With AM05, we obtain for W6SnPb (Pm-3, no. 200) ((1,1) superlattice) an electronic density of states near the Fermi level (within about 0.4 eV) of 0.527 states/eV per atom, a G_Hill of 108.7 GPa, an isotropic Young's modulus in the Voigt–Reuss–Hill (VRH) scheme of 286.4 GPa, a frequency of the highest optical mode at Γ in the computed cell of 214.6 cm^-1, a Poisson's ratio (Hill) of 0.317 and a longitudinal sound velocity vl (polycrystalline) of 4.759 km s⁻¹.
Calculations on Cr2Ru3Rh3Zn4 (Pmmm, no. 47) ((1,1) superlattice) with SCAN+rVV10 yield an electronic density of states near the Fermi level (within about 0.4 eV) of 0.719 states/eV per atom, a spin polarisation in the vicinity of the Fermi level of 29.30 % and a maximum local spin moment of 2.041 Bohr magnetons.
With SOGGA11, we obtain for Pd2AlSn (P21/c, no. 14) ((2,2) superlattice) (remark: doubtful: it includes the strain energy of another functional's geometry) a ΔHf of -0.75 eV atom⁻¹.
Calculations on epsilon1-Cu3Ge (Pmmn, no. 59) with SG4 yield an electronic density of states near the Fermi level (within about 0.4 eV) of 0.273 states/eV per atom.
Calculations on Nb3Te (Pm-3n) with PET-OMAD-S (machine-learned potential) yield a ΔHf of -0.23 eV atom⁻¹.
Calculations on InGaAl2N3P (R3m, no. 160) ((2,2) superlattice) with DFT (r2SCAN) yield a calculated energy band gap of 0.00 eV.
Calculations on a freestanding sheet of Te2As2S (bilayer, 0° twist, Te atop Te) with v2-sregTM yield a calculated Eg (direct) of 1.072 eV.
Calculations on CsKCeI5Br (Cm, no. 8) ((1,1) superlattice) with DFT (r2SCAN) yield an average nearest-neighbor distance around Cs (CN = 12) of 4.187 Å and an average nearest-neighbor distance around K (CN = 12) of 4.170 Å.
Calculations on TaNiPt (Amm2, no. 38) ((1,1) superlattice) with SevenNet-l3i5 (machine-learned potential) yield a G_Hill of 40.93 GPa, an isotropic Young's modulus in the Voigt–Reuss–Hill (VRH) scheme of 114.9 GPa, a frequency of the highest optical mode at Γ in the computed cell of 221.6 cm^-1, a Poisson's ratio (Hill) of 0.403, a longitudinal sound velocity vl (polycrystalline) of 3.963 km s⁻¹ and a transverse acoustic velocity vT in polycrystalline form of 1.595 km s⁻¹.
Calculations on CdHgAs2P2 (C222, no. 21) ((2,2) superlattice) with PET-OMAD-S (machine-learned potential) yield a volume of 23.4 Å³ per atom.
With MACE-MPA-0 (machine-learned potential), we obtain for Rh3Fe (P63/mmc, no. 194) a volume of 13.8 Å³ per atom.
With MACE-MPA-0 (machine-learned potential), we obtain for Cr3Co (Pm-3n) a G_Hill of 83.81 GPa, an isotropic Young's modulus in the Voigt–Reuss–Hill (VRH) scheme of 212.7 GPa, an elastic stiffness c11 of 282.5 GPa, an elastic stiffness c12 of 88.50 GPa, an elastic stiffness c44 of 76.01 GPa and a frequency of the highest optical mode at Γ in the computed cell of 182.7 cm^-1.
Calculations on Zr8MnNi (C2/m, no. 12) ((1,1) superlattice) with DFT-PBEsol yield an electronic density of states near the Fermi level (within about 0.4 eV) of 1.204 states/eV per atom.
Calculations on Sr2LiAgIn4Sn2 (Amm2) (1 + 1 superlattice) with DFT-PBEsol yield a volume of 26.0 Å³ per atom.
Experimentally, AgGaS2 (I-42d) has a formation enthalpy of -302.8 kJ/mol (298 K, EMF). Calculations on AgGaS2 (P3m1, no. 156) with DFT (r2SCAN) yield a ΔHf of -0.51 eV atom⁻¹.
With DFT-PBEsol, we obtain for AgPN2 (I-42d) a mh* (harmonic average over directions) of 1.284 m_0.
With DFT-PBEsol, we obtain for Ta4ReWCr2 (Pmm2, no. 25) a ΔHf of -0.13 eV atom⁻¹.
With hybrid DFT (HSE06), we obtain for CoSeS (Pmn21, no. 31) a calculated energy band gap of 0.00 eV.
Calculations on Hf2As (I4/mmm, no. 139) with DFT (r2SCAN) yield a volume of 19.0 Å³ per atom.
With PET-OMat-S (machine-learned potential), we obtain for RuSiTe4 (Pca21, no. 29) ((2,2) superlattice) a volume of 24.6 Å³ per atom.
Calculations on Zr8Rh2FeNi (P422) (1 + 1 superlattice) with DFT (LDA) yield a calculated energy band gap of 0.00 eV.
Calculations on a freestanding sheet of GaSe (180°-twisted bilayer with Se directly above non-interfacial Se) with rev-vdW-DF2 yield a bilayer E_bind per unit area of 0.232 J/m².
With DFT (r2SCAN), we obtain for ordered Cr2As0.5P0.5 (P4/nmm, no. 129) ((2,2) superlattice) (remark: not the ground state; doubtful) a ΔHf of -0.02 eV atom⁻¹.
With SCAN, we obtain for ZrNbAl (P4/nmm, no. 129) an electronic density of states near the Fermi level (within about 0.4 eV) of 0.842 states/eV per atom.